[r2SCAN] ordered Sr₀.₆₂₅Ca₀.₃₇₅ (P4/mmm): volume per atom = 51 A^3/atom